CuTi [P4/nmm], on the lattice of TiAu by GGA-PBEsol -> average nearest-neighbour interatomic distance 2.726 Å, average distance from the Cu site to its 14 nearest neighbors 2.932 Å
ordered Zr<sub>0.5</sub>Hf<sub>0.5</sub>O<sub>2</sub> [I4<sub>1</sub>/a], on the lattice of ZrGeO4 by GGA-PBEsol -> average nearest-neighbour interatomic distance 2.024 Å, average distance from the Hf site to its 4 nearest neighbors 2.021 Å
CdAs<sub>2</sub>O<sub>6</sub> [P-31m], +2.25% uniaxial strain along [0001], other dimensions held by GGA-PBEsol -> average nearest-neighbour interatomic distance 1.908 Å, d<sub>min</sub>(As–first shell) 1.854 Å, distance from arsenic to the furthest atom in its first coordination sphere 1.854 Å
Al<sub>6</sub>Cu [R-3], on the lattice of AgAl6 by GGA-PBEsol -> average nearest-neighbour interatomic distance 2.777 Å, average distance from the Cu site to its 12 nearest neighbors 2.829 Å
In<sub>2</sub>Bi [Fm-3m], on the lattice of AuIn2 by GGA-PBEsol -> average nearest-neighbour interatomic distance 2.834 Å, average distance from the Bi site to its 8 nearest neighbors 2.834 Å
ordered Sc<sub>0.5</sub>Ga<sub>0.5</sub>N [R-3m], on the lattice of ScInN2 by GGA-PBEsol -> average nearest-neighbour interatomic distance 2.269 Å, average distance from the Ga site to its 6 nearest neighbors 2.259 Å
BaTe [Fm-3m], on the lattice of PbTe by GGA-PBEsol -> average nearest-neighbour interatomic distance 3.214 Å, average distance from the Ba site to its 6 nearest neighbors 3.214 Å
fluorite-type LuH<sub>2</sub> [Fm-3m], +2.25% biaxial strain in the (001) plane, other dimensions held by GGA-PBEsol -> average nearest-neighbour interatomic distance 2.179 Å, d<sub>min</sub>(H–first shell) 2.179 Å, distance from hydrogen to the furthest atom in its first coordination sphere 2.179 Å
body-centered tetragonal In, +2.4% uniaxial strain along [100] by GGA-PBEsol (remark: doubtful: the k-mesh, or the interpolation on it, may be too coarse) -> average nearest-neighbour interatomic distance 3.272 Å, mean strain normal to the load axis -1.084 %
NbC [P63/mmc], on the lattice of NbN by GGA-PBEsol -> average nearest-neighbour interatomic distance 2.194 Å, average distance from the C site to its 6 nearest neighbors 2.194 Å
ordered ZnS<sub>0.5</sub>Se<sub>0.5</sub> [P3m1], +1.6% biaxial strain in the (0001) plane, other dimensions held by GGA-PBEsol -> average nearest-neighbour interatomic distance 2.371 Å, d<sub>min</sub>(Se–first shell) 2.434 Å, distance from selenium to the furthest atom in its first coordination sphere 2.462 Å
AlInPSb [P3m1], on the lattice of GaAlPSb by GGA-PBEsol -> average nearest-neighbour interatomic distance 2.460 Å, average distance from the In site to its 4 nearest neighbors 2.605 Å
Ag2In3 [P-3m1], on the lattice of Pd2In3 by GGA-PBEsol -> average nearest-neighbour interatomic distance 2.705 Å, average distance from the Ag site to its 11 nearest neighbors 2.880 Å
fcc Ca [Fm-3m], +1.5% shear strain between [001] and [110] by GGA-PBEsol -> average nearest-neighbour interatomic distance 3.836 Å, d<sub>min</sub>(Ca–first shell) 3.836 Å, distance from calcium to the furthest atom in its first coordination sphere 3.877 Å
B<sub>2</sub>NP [P3m1], +2.4% uniaxial strain along [1-100], other dimensions held by GGA-PBEsol -> average nearest-neighbour interatomic distance 1.693 Å, d<sub>min</sub>(P–first shell) 1.854 Å, distance from phosphorus to the furthest atom in its first coordination sphere 1.975 Å
AlBN<sub>2</sub> [Cm], +1% biaxial strain in the (001) plane, other dimensions held by rev-vdW-DF2 -> average nearest-neighbour interatomic distance 1.599 Å, d<sub>min</sub>(Al–first shell) 1.861 Å, distance from aluminum to the furthest atom in its first coordination sphere 1.935 Å
β-BeO, +1.5% shear strain between [100] and [001] by GGA-PBEsol -> average nearest-neighbour interatomic distance 1.615 Å, d<sub>min</sub>(Be–first shell) 1.615 Å, distance from beryllium to the furthest atom in its first coordination sphere 1.671 Å
zinc-blende AlAs, on the lattice of GaAs by GGA-PBEsol -> average nearest-neighbour interatomic distance 2.453 Å, average distance from the Al site to its 4 nearest neighbors 2.453 Å
rock-salt YSe [Fm-3m], +2% biaxial strain in the (001) plane, other dimensions held by GGA-PBEsol -> average nearest-neighbour interatomic distance 2.845 Å, d<sub>min</sub>(Se–first shell) 2.845 Å, distance from selenium to the furthest atom in its first coordination sphere 2.901 Å
zinc-blende GaSb [F-43m], +3% uniaxial strain along [001], other dimensions held by GGA-PBEsol -> average nearest-neighbour interatomic distance 2.672 Å, d<sub>min</sub>(Ga–first shell) 2.672 Å, distance from gallium to the furthest atom in its first coordination sphere 2.672 Å
wurtzite ZnTe [P6<sub>3</sub>mc], +2.4% uniaxial strain along [0001], other dimensions held by GGA-PBEsol -> average nearest-neighbour interatomic distance 2.636 Å, d<sub>min</sub>(Zn–first shell) 2.636 Å, distance from zinc to the furthest atom in its first coordination sphere 2.664 Å
CuGaTe2 [I-42d], on the lattice of CuInTe2 by GGA-PBEsol -> average nearest-neighbour interatomic distance 2.655 Å, average distance from the Ga site to its 4 nearest neighbors 2.729 Å
wurtzite BP [P63mc], +3% uniaxial strain along [0001], other dimensions held by GGA-PBEsol -> average nearest-neighbour interatomic distance 1.962 Å, d<sub>min</sub>(B–first shell) 1.962 Å, distance from boron to the furthest atom in its first coordination sphere 2.023 Å
Mg3Sb2 [P-3m1], +3% biaxial strain in the (0001) plane, other dimensions held by r²SCAN -> average nearest-neighbour interatomic distance 2.942 Å, d<sub>min</sub>(Sb–first shell) 2.880 Å, distance from antimony to the furthest atom in its first coordination sphere 3.190 Å